DFT results

1. Tl2HgSiTe4(110) in No. 121: r2SCAN+rVV10 E_vac − E_VBM 4.51 eV
2. Sr2Hf3O8 in C2/m, (100) surface: r2SCAN+rVV10 E_vac − E_VBM 3.66 eV
3. K2Pb2Te3(021) in No. 15: r2SCAN+rVV10 E_vac − E_VBM 3.78 eV
4. Al2SeO6 in P42/mnm, (100) surface: r²SCAN E_vac − E_VBM 8.30 eV